DFT results

ωB97X-D3(BJ) run on transition state for Al(CH3)3 + Si(OCH3)(OSiH3)3 → Al(OSi(OSiH3)3)(CH3)2 + C2H6 in the gas phase, singlet path; second reactant: a molecular model of a methoxy group; surface modeled: silica finished: modulus of the imaginary frequency ω‡ = 682 cm-1, r(Al–C) for the extra bond linking the two reactants = 2.74 angstrom, Mayer bond order (MBO) of the additional Al–C bond linking the reactants = 0.15, Σq_Hirshfeld (atoms of reactant 1) = -0.11 e
ωB97X-D3(BJ) run on saddle point for the gas-phase SiH2I2 + Al(C2H5)3 → SiHI2CH2CH3 + AlH(C2H5)2 ligand-exchange reaction, singlet pathway finished: modulus of the imaginary frequency ω‡ = 98 cm-1, r(Si–Al) for the extra bond linking the two reactants = 2.58 angstrom, Mayer bond order (MBO) of the additional Si–Al bond linking the reactants = 0.28, Σq_Hirshfeld (atoms of reactant 1) = -0.12 e
ωB97X-D3(BJ) run on the transition state of the gas-phase addition MoO2Br2 + NH3 → Mo(NH2O)(OH)Br2, triplet path, step 2 of 2 finished: modulus of the imaginary frequency ω‡ = 270 cm-1, Σq_Hirshfeld (atoms of reactant 1) = -0.49 e, integrated spin density on the atoms of reactant 1 = 1.94
ωB97X-D3(BJ) run on the transition state of the gas-phase reaction Hf(CH3)2Cp2 + Si(O)(OSiH3)2 → Hf(OSi(OSiH3)2(cyclo[CHCHCHCHCH]))(CH3)2Cp, singlet path; second reactant: a molecular model of a silanone, which is an Si=O; surface modeled: silica finished: modulus of the imaginary frequency ω‡ = 70 cm-1, Σq_Hirshfeld (atoms of reactant 1) = -0.01 e
ωB97X-D3(BJ) run on saddle point for the gas-phase HfF4 + Al(C2H5)3 → Hf(C2H5)F3 + Al(C2H5)2F ligand-exchange reaction, spin multiplicity 1, reaction step 2/2 finished: modulus of the imaginary frequency ω‡ = 39 cm-1, Σq_Hirshfeld (atoms of reactant 1) = -0.23 e
ωB97X-D3(BJ) run on transition state of the gas-phase silylation Ti(N(CH3)2)3Cp + SiH4 → Ti(N(CH3)2)2(SiH3)Cp + HN(CH3)2, singlet pathway finished: modulus of the imaginary frequency ω‡ = 658 cm-1, Σq_Hirshfeld (atoms of reactant 1) = 0.41 e
ωB97X-D3(BJ) run on transition state of the gas-phase reaction Al(CH3CH(CH3)O)(CH3)2 + cyclo[NHSiH2NHSiH2] → Al(cyclo[NSiH2NHSiH2])(CH3)2 + CH3CH(CH3)OH, singlet path; second reactant: a molecular model of a silazane ring of two Si; surface modeled: silicon nitride finished: modulus of the imaginary frequency ω‡ = 1212 cm-1, Σq_Hirshfeld (atoms of reactant 1) = -0.02 e
ωB97X-D3(BJ) run on MoOCl4 + C6H5OH → MoO(OC6H5)Cl3 + HCl transition state (gas phase), singlet path; second reactant: a molecular model of a phenolic hydroxyl; surface modeled: an oxidised carbon mask, or a resist finished: modulus of the imaginary frequency ω‡ = 861 cm-1, Σq_Hirshfeld (atoms of reactant 1) = -0.04 e
ωB97X-D3(BJ) run on gas-phase protonolysis TS for SiCl(CH3)3 + HI → SiI(CH3)3 + HCl, singlet pathway finished: modulus of the imaginary frequency ω‡ = 266 cm-1, Σq_Hirshfeld (atoms of reactant 1) = 0.18 e
ωB97X-D3(BJ) run on transition state of the gas-phase silylation Ru(EtCp)2 + SiH4 → Ru(EtCp)(SiH3) + EtCpH, singlet path, step 2 of 2; EtCpH: 1-ethylcyclopentadiene finished: modulus of the imaginary frequency ω‡ = 767 cm-1, r(Ru–H) for the extra bond linking the two reactants = 1.65 angstrom, Mayer bond order (MBO) of the additional Ru–H bond linking the reactants = 0.51, Σq_Hirshfeld (atoms of reactant 1) = 0.22 e
ωB97X-D3(BJ) run on the transition state of the gas-phase abstraction Pt(acac)2 + H → Pt(CH3C(O)CHC(CH2)O)(acac) + H2, doublet path; acac: acetylacetonate finished: modulus of the imaginary frequency ω‡ = 1495 cm-1, Σq_Hirshfeld (atoms of reactant 1) = 0.01 e, integrated spin density on the atoms of reactant 1 = 0.55
ωB97X-D3(BJ) run on the transition state of the gas-phase oxidative addition Rh(C2H4)(acac) + NH3 → RhH(C2H4)(acac)(NH2), singlet path; acac: acetylacetonate finished: modulus of the imaginary frequency ω‡ = 826 cm-1, Σq_Hirshfeld (atoms of reactant 1) = 0.13 e